Q: What does r2SCAN+rVV10 give for layered hexagonal (held flat) AlN with Sc on 16.7% of the cation sites (clamped to the wurtzite phase's (0001) plane at -2% biaxial strain, one quasi-random Al40Sc8N48 cell) (remark: not checked against measurements)?
A: The lattice parameter a is 3.116 angstrom and the c-axis lattice constant is 4.554 angstrom.

Task: estimate the ωB97M-V/SMD//B3LYP-D4 result for the first transition state in the aqueous cleavage of the Si-O bond of Si(OH)-O at a corner of the cube Si8O12, whose other corners bear H (a cluster model of SiO2) by OH⁻ (3 further explicit waters, etchant at 1 mol/L, associative path; at this point: Si-O forms and H transfer).
Answer: Wiberg bond order between the central Si and the leaving O 0.69, intrinsic atomic orbital (IAO) charge on the Si center 1.91 e, IAO atomic charge on the departing O atom -1.00 e and WBI(Si–O, forming) 0.19

Q: What does CCSD(T)//ωB97X-D3(BJ) give for the gas-phase dissociation AlH3(CO) → AlH3 + CO (remark: not checked against measurements)?
A: The dissociation energy at 0 K is 0.40 eV.

Task: estimate the rev-vdW-DF2 result for adsorbed PF3 on NiSi(111) (mixed Ni/Si termination, 13.0 Si/nm² preadsorbed) (1.54 nm² cell) (remark: the search may have missed a lower arrangement of the layer).
Answer: nearest surface Si distance from adsorbate P 2.60 angstrom and maximum F-P bond length within the adsorbate 1.62 angstrom

Task: estimate the ωB97M-V/SMD//B3LYP-D4 with no outer waters result for the aqueous [Pb(OH)2(H2O)2] complex (distorted seesaw, singlet).
Answer: lead–hydroxo Wiberg bond order (WBO) 0.56, lowest Wiberg index between lead and an aqua ligand 0.15 and max. WBI(Pb–OH2) 0.16

Task: estimate the r2SCAN result for P21/m AuAl(010) with 8.1 O atoms per nm², deposited at random and annealed (mean of 2 samples, 160 Å² surface cell, cell with β = 92°) (remark: not checked against measurements; a wider cell would probably scatter more).
Answer: k∥-conserving fraction of electron reflection 0.41 and interband reflection probability of electrons 0.56

Q: What does HSE06 give for the H_i–Si_In center in CuAu-I ordered InGaAs2 (P-4m2) (an ordered alloy, in its lowest form at each charge) (remark: the pair may not be bound; not checked against measurements)?
A: The algebraically smallest eigenvalue of P_ij, the elastic dipole tensor, in the +2 charge state with E_F at the valence-band edge (positive if the crystal expands) is -3.9 eV, the elastic dipole tensor, middle principal component, q = +2, E_F at VBM, positive if the defect expands the lattice is 1.7 eV and the most positive principal value of the elastic dipole tensor for charge state +2, Fermi level pinned at the VBM (positive for an expansive defect) is 6.1 eV.

Task: estimate the r2SCAN result for an O atom (bonded to 3 In and 1 Zn; 3.35 Å from the defect) at an O vacancy (charge 0; the missing O was bonded to 2 In, 1 Ga and 1 Zn; nearest metals Zn at 1.4 Å, In at 2.3 Å, In at 2.4 Å, Ga at 2.4 Å and Zn at 3.5 Å) in amorphous In-Ga-Zn-O (In:Ga:Zn = 2:1:1) (remark: such values missed their lab check; a learned potential made the glass; it may ionize in a larger cell; the sign means little, as η is near 1).
Answer: C_Q(¹⁷O) 2.54 MHz and electric field gradient asymmetry parameter 0.92

Q: What does harmonic transition-state theory on rev-vdW-DF2 give for *SiHCl2 → *SiHCl + *Cl on t-WSi2(112) (tetragonal phase, Si-terminated) (remark: this method missed its lab check on barriers; the surface itself rearranges)?
A: The log10 of the forward rate constant in s⁻¹ at 200 °C is 6.7, the log10 of the forward rate constant in s⁻¹ at 300 °C is 7.7, the log10 of the forward rate constant in s⁻¹ at 400 °C is 8.3 and the log10(k_rev/s⁻¹) at 300 °C, per site at unit coverages is 3.9.

Q: What does HSE06 on r2SCAN+rVV10 geometries give for Sc-doped wurtzite GaN with Sc on 50% of cation sites (stress-free, one quasi-random Ga24Sc24N48 cell) (remark: this method missed its lab check)?
A: The calculated energy gap (counting any defect levels) is 3.85 eV.

Task: estimate the HSE06 result for HfO2, tetragonal, S.G. P42/nmc, cation sites 3.12% Gd and 3.12% Nb (stress-free, one quasi-random Hf30GdNbO64 cell) (remark: not checked against measurements).
Answer: average high-frequency dielectric constant ε_∞ 4.48

Task: estimate the DD-PBE0 on HSE06 geometries result for the N_O–N_O center in ZnO (charge +1, spin 1/2, about C1 symmetry, nucleus: Zn with 3 O at 1.92 to 1.93 Å and 1 N at 2.11 Å, 2.82 Å from the atom with the most spin) (remark: this charge is never the stable one; the isotropic part lacks core polarization).
Answer: a_iso(⁶⁷Zn) 26.6 MHz and b(⁶⁷Zn) (hyperfine convention A∥ = a + 2b) 3.12 MHz

Q: What does ωB97M-V//ωB97X-D3(BJ) give for the gas-phase dissociative electron attachment e⁻ + ZnMe2(OMe2) → ZnMe(OMe2)⁻ (as loosely held pieces) + CH3 (remark: not checked against measurements)?
A: The 0 K thermochemical limit for the reaction is 2.44 eV.

Task: estimate the r2SCAN result for the point defect La_i in bixbyite In2O3 (in the lowest form on its migration path) (remark: not checked against measurements).
Answer: algebraically smallest eigenvalue of P_ij, the elastic dipole tensor, in the +3 charge state with E_F at the valence-band edge (positive if the crystal expands) 23.3 eV, elastic dipole tensor, middle principal component, q = +3, E_F at VBM, positive if the defect expands the lattice 23.9 eV and most positive principal value of the elastic dipole tensor for charge state +3, Fermi level pinned at the VBM (positive for an expansive defect) 23.9 eV

Q: What does RPBE//rev-vdW-DF2 give for the reaction Al(CH3CH(CH2)CH3)2(EtCp)* → Al(CH3CH(CH2)CH3)(EtCp)* + CH3CH(CH2)CH3* on Al/Ni-terminated NiAl(110) (remark: the reactant is unbound in this method, so this means little)?
A: The E_a from the adsorbed reactant is 0.24 eV.

Q: What does HSE06 on r2SCAN geometries give for an O atom (bonded to 1 In, 1 Ga and 2 Zn; 3.20 Å from the defect) at an O vacancy (charge 0; the missing O was bonded to 1 In and 2 Zn; nearest metals Zn at 1.6 Å, Zn at 1.7 Å, In at 1.9 Å, Zn at 3.0 Å and Zn at 3.0 Å) in amorphous In-Ga-Zn-O (In:Ga:Zn = 1:3:6) (remark: such values missed their lab check; a learned potential made the glass)?
A: The C_Q(¹⁷O) is -2.28 MHz.